Calculated properties

r2SCAN+rVV10 gives the 119Sn Mössbauer spectrum of K2Ag2SnTe4 [Fmm2] a Sn IS vs. CaSnO3 or SnO2 of 1.89 mm/s, an electric quadrupole splitting at the tin nucleus of -0.07 mm/s, a V_zz at the Sn nucleus of 0.75 ×10²¹ V/m² and a Sn-site field-gradient asymmetry parameter of 0.72.
r²SCAN predicts that the 119Sn Mössbauer spectrum of SnZnCaSr [F-43m, no. 216] has a Sn IS vs. CaSnO3 or SnO2 of 1.99 mm/s and an electric quadrupole splitting at the tin nucleus of 0.00 mm/s.
r²SCAN gives the 119Sn Mössbauer spectrum of SnAu3Ag4 [Immm, no. 71] a Sn IS vs. CaSnO3 or SnO2 of 2.27 mm/s, an electric quadrupole splitting at the tin nucleus of 0.51 mm/s, a V_zz at the Sn nucleus of -5.69 ×10²¹ V/m² and a Sn-site field-gradient asymmetry parameter of 0.73.
r2SCAN+rVV10 predicts that the 119Sn Mössbauer spectrum of SnRaS2 [P2_1/c, no. 14] has a Sn IS vs. CaSnO3 or SnO2 of 2.80 mm/s, an electric quadrupole splitting at the tin nucleus of 1.63 mm/s, a V_zz at the Sn nucleus of -19.3 ×10²¹ V/m² and a Sn-site field-gradient asymmetry parameter of 0.34.
r2SCAN+rVV10 predicts that the 119Sn Mössbauer spectrum of SnNa2Cl6 [P2_1/c, no. 14] has a Sn IS vs. CaSnO3 or SnO2 of 0.67 mm/s, an electric quadrupole splitting at the tin nucleus of -0.09 mm/s, a V_zz at the Sn nucleus of 0.99 ×10²¹ V/m² and a Sn-site field-gradient asymmetry parameter of 0.92.
r²SCAN predicts that the 119Sn Mössbauer spectrum of SnScAgSeS2 [Cmcm, no. 63] has a Sn IS vs. CaSnO3 or SnO2 of 3.13 mm/s, an electric quadrupole splitting at the tin nucleus of -1.40 mm/s, a V_zz at the Sn nucleus of 14.9 ×10²¹ V/m² and a Sn-site field-gradient asymmetry parameter of 0.93.
r²SCAN predicts that the 119Sn Mössbauer spectrum of SnScCuSeS2 [Cmcm, no. 63] has a Sn IS vs. CaSnO3 or SnO2 of 4.00 mm/s, an electric quadrupole splitting at the tin nucleus of -0.48 mm/s, a V_zz at the Sn nucleus of 5.72 ×10²¹ V/m² and a Sn-site field-gradient asymmetry parameter of 0.10.
r²SCAN gives the 119Sn Mössbauer spectrum of Ir3SnBa2O12 [C2, no. 5] a Sn IS vs. CaSnO3 or SnO2 of 0.22 mm/s, an electric quadrupole splitting at the tin nucleus of -0.55 mm/s, a V_zz at the Sn nucleus of 6.36 ×10²¹ V/m² and a Sn-site field-gradient asymmetry parameter of 0.53.
r²SCAN gives the 119Sn Mössbauer spectrum of Sn2Ag3Sr2 [C2/m, no. 12] a Sn IS vs. CaSnO3 or SnO2 of 2.04 mm/s, an electric quadrupole splitting at the tin nucleus of 1.66 mm/s, a V_zz at the Sn nucleus of 17.4 ×10²¹ V/m² and a Sn-site field-gradient asymmetry parameter of 0.97.
r²SCAN predicts that the 119Sn Mössbauer spectrum of Na2SnB2O6 [R-3, no. 148] has a Sn IS vs. CaSnO3 or SnO2 of -0.04 mm/s, an electric quadrupole splitting at the tin nucleus of 0.09 mm/s, a V_zz at the Sn nucleus of -1.06 ×10²¹ V/m² and a Sn-site field-gradient asymmetry parameter of 0.00.
r²SCAN gives the 119Sn Mössbauer spectrum of SnCu8Mg3 [R3m, no. 160] a Sn IS vs. CaSnO3 or SnO2 of 1.75 mm/s, an electric quadrupole splitting at the tin nucleus of -0.07 mm/s, a V_zz at the Sn nucleus of 0.84 ×10²¹ V/m² and a Sn-site field-gradient asymmetry parameter of 0.00.
r2SCAN+rVV10 predicts that the 119Sn Mössbauer spectrum of SnZnSb2 [P-4m2, no. 115] has a Sn IS vs. CaSnO3 or SnO2 of 1.98 mm/s, an electric quadrupole splitting at the tin nucleus of 0.10 mm/s, a V_zz at the Sn nucleus of -1.22 ×10²¹ V/m² and a Sn-site field-gradient asymmetry parameter of 0.00.
r²SCAN predicts that the 119Sn Mössbauer spectrum of Sn2Ag6Ba [P4/mmm, no. 123] has a Sn IS vs. CaSnO3 or SnO2 of 1.95 mm/s, an electric quadrupole splitting at the tin nucleus of -0.97 mm/s, a V_zz at the Sn nucleus of 11.7 ×10²¹ V/m² and a Sn-site field-gradient asymmetry parameter of 0.00.
r2SCAN+rVV10 predicts that the 119Sn Mössbauer spectrum of Bi2SnIn [P4/mmm, no. 123] has a Sn IS vs. CaSnO3 or SnO2 of 2.95 mm/s, an electric quadrupole splitting at the tin nucleus of 0.08 mm/s, a V_zz at the Sn nucleus of -0.99 ×10²¹ V/m² and a Sn-site field-gradient asymmetry parameter of 0.00.
r2SCAN+rVV10 predicts that the 119Sn Mössbauer spectrum of SnTe2 [P63mc] has a Sn IS vs. CaSnO3 or SnO2 of 1.91 mm/s, an electric quadrupole splitting at the tin nucleus of -0.07 mm/s, a V_zz at the Sn nucleus of 0.87 ×10²¹ V/m² and a Sn-site field-gradient asymmetry parameter of 0.00.
r²SCAN predicts that the 119Sn Mössbauer spectrum of SnPdSc4O [Cmcm, no. 63] has a Sn IS vs. CaSnO3 or SnO2 of 1.79 mm/s, an electric quadrupole splitting at the tin nucleus of 0.38 mm/s, a V_zz at the Sn nucleus of -4.53 ×10²¹ V/m² and a Sn-site field-gradient asymmetry parameter of 0.17.
r2SCAN+rVV10 predicts that the 119Sn Mössbauer spectrum of α-SnS has a Sn IS vs. CaSnO3 or SnO2 of 3.29 mm/s, an electric quadrupole splitting at the tin nucleus of 1.11 mm/s, a V_zz at the Sn nucleus of -13.1 ×10²¹ V/m² and a Sn-site field-gradient asymmetry parameter of 0.36.
r²SCAN predicts that the 119Sn Mössbauer spectrum of Sn2Au6Sr3Si [P-3m1, no. 164] has a Sn IS vs. CaSnO3 or SnO2 of 2.26 mm/s, an electric quadrupole splitting at the tin nucleus of 0.93 mm/s, a V_zz at the Sn nucleus of -11.2 ×10²¹ V/m² and a Sn-site field-gradient asymmetry parameter of 0.00.
r²SCAN gives the 119Sn Mössbauer spectrum of SnGaAu3 [P2_1/m, no. 11] a Sn IS vs. CaSnO3 or SnO2 of 2.13 mm/s, an electric quadrupole splitting at the tin nucleus of -0.39 mm/s, a V_zz at the Sn nucleus of 4.41 ×10²¹ V/m² and a Sn-site field-gradient asymmetry parameter of 0.64.
r²SCAN gives the 119Sn Mössbauer spectrum of SnBi2Ag3Se6 [C2/m, no. 12] a Sn IS vs. CaSnO3 or SnO2 of 3.04 mm/s, an electric quadrupole splitting at the tin nucleus of 0.04 mm/s, a V_zz at the Sn nucleus of -0.45 ×10²¹ V/m² and a Sn-site field-gradient asymmetry parameter of 0.78.
r²SCAN predicts that the 119Sn Mössbauer spectrum of SnPdY [Pnma, no. 62] has a Sn IS vs. CaSnO3 or SnO2 of 1.66 mm/s, an electric quadrupole splitting at the tin nucleus of -0.96 mm/s, a V_zz at the Sn nucleus of 11.6 ×10²¹ V/m² and a Sn-site field-gradient asymmetry parameter of 0.03.
r2SCAN+rVV10 predicts that the 119Sn Mössbauer spectrum of SnPt2Se6 [C2/m, no. 12] has a Sn IS vs. CaSnO3 or SnO2 of 1.58 mm/s, an electric quadrupole splitting at the tin nucleus of 0.41 mm/s, a V_zz at the Sn nucleus of -4.33 ×10²¹ V/m² and a Sn-site field-gradient asymmetry parameter of 0.96.
r²SCAN gives the 119Sn Mössbauer spectrum of SnCa2SbO6 [P2_1/m, no. 11] a Sn IS vs. CaSnO3 or SnO2 of 0.39 mm/s, an electric quadrupole splitting at the tin nucleus of -0.20 mm/s, a V_zz at the Sn nucleus of 2.25 ×10²¹ V/m² and a Sn-site field-gradient asymmetry parameter of 0.62.
r²SCAN gives the 119Sn Mössbauer spectrum of SnPdSr [P-62m, no. 189] a Sn IS vs. CaSnO3 or SnO2 of 1.95 mm/s, an electric quadrupole splitting at the tin nucleus of -0.85 mm/s, a V_zz at the Sn nucleus of 9.92 ×10²¹ V/m² and a Sn-site field-gradient asymmetry parameter of 0.46.
r²SCAN gives the 119Sn Mössbauer spectrum of Cu6SnGe [P-6m2] a Sn IS vs. CaSnO3 or SnO2 of 1.53 mm/s and an electric quadrupole splitting at the tin nucleus of 0.00 mm/s.
r²SCAN predicts that the 119Sn Mössbauer spectrum of SnPtCoO6 [P4_2nm, no. 102] has a Sn IS vs. CaSnO3 or SnO2 of 0.24 mm/s, an electric quadrupole splitting at the tin nucleus of -0.68 mm/s, a V_zz at the Sn nucleus of 8.15 ×10²¹ V/m² and a Sn-site field-gradient asymmetry parameter of 0.22.
r²SCAN gives the 119Sn Mössbauer spectrum of V6GaSn [Pm-3] a Sn IS vs. CaSnO3 or SnO2 of 1.47 mm/s, an electric quadrupole splitting at the tin nucleus of -0.13 mm/s, a V_zz at the Sn nucleus of 1.57 ×10²¹ V/m² and a Sn-site field-gradient asymmetry parameter of 0.00.
r²SCAN predicts that the 119Sn Mössbauer spectrum of SnRuMg [I4mm, no. 107] has a Sn IS vs. CaSnO3 or SnO2 of 1.72 mm/s, an electric quadrupole splitting at the tin nucleus of 0.74 mm/s, a V_zz at the Sn nucleus of -8.91 ×10²¹ V/m² and a Sn-site field-gradient asymmetry parameter of 0.00.
r2SCAN+rVV10 gives the 119Sn Mössbauer spectrum of chalcopyrite SnCdAs2 [I-42d, no. 122] a Sn IS vs. CaSnO3 or SnO2 of 1.80 mm/s, an electric quadrupole splitting at the tin nucleus of 0.00 mm/s, a V_zz at the Sn nucleus of 0.049 ×10²¹ V/m² and a Sn-site field-gradient asymmetry parameter of 0.00.
r²SCAN gives the 119Sn Mössbauer spectrum of Sn3InMg5 [P6_3/mcm, no. 193] a Sn IS vs. CaSnO3 or SnO2 of 2.27 mm/s, an electric quadrupole splitting at the tin nucleus of 0.73 mm/s, a V_zz at the Sn nucleus of -8.68 ×10²¹ V/m² and a Sn-site field-gradient asymmetry parameter of 0.30.
r²SCAN gives the 119Sn Mössbauer spectrum of Sn4Ag [P4/nbm, no. 125] a Sn IS vs. CaSnO3 or SnO2 of 2.72 mm/s, an electric quadrupole splitting at the tin nucleus of -0.51 mm/s, a V_zz at the Sn nucleus of 6.13 ×10²¹ V/m² and a Sn-site field-gradient asymmetry parameter of 0.08.
r²SCAN gives the 119Sn Mössbauer spectrum of Ca2NiAl4Sn2 [I4/mmm] a Sn IS vs. CaSnO3 or SnO2 of 1.92 mm/s, an electric quadrupole splitting at the tin nucleus of -0.18 mm/s, a V_zz at the Sn nucleus of 2.18 ×10²¹ V/m² and a Sn-site field-gradient asymmetry parameter of 0.00.